Computed values

| Compound | Space group | System | Theory | Remark | Result |
|---|---|---|---|---|---|
| CuAu-I ordered InGaAs₂ | P-4m2 | gallium–arsenic divacancy (V_{Ga}–V_{As}), In and Ga in alternate (001) planes (the real alloy is mostly random), charge 0 | r²SCAN | such values missed their lab check; one k-point can split like atoms by about 0.3 eV | initial-state EB(defective) − EB(pristine) for As 3d, averaged over 2 atoms 2.8 Å from the defect center -0.59 eV; initial-state As 3d core-level binding energy shift relative to the pristine crystal for an atom 3.0 Å from the defect center -0.64 eV; initial-state EB(defective) − EB(pristine) for As 3d, averaged over 2 atoms 4.3 Å from the defect center 0.17 eV; initial-state As 3d core-level binding energy shift relative to the pristine crystal for an atom 5.4 Å from the defect center 0.29 eV |
| zinc-blende GaAs | - | O–O complex (O_{As}–O_{As}), charge +2 | r²SCAN | such values missed their lab check; one k-point can split like atoms by about 0.3 eV | initial-state EB(defective) − EB(pristine) for As 3d, averaged over 2 atoms 3.2 Å from the defect center 0.33 eV; initial-state EB(defective) − EB(pristine) for As 3d, averaged over 2 atoms 3.5 Å from the defect center 0.51 eV; initial-state EB(defective) − EB(pristine) for As 3d, averaged over 3 atoms 4.4 Å from the defect center 0.38 eV |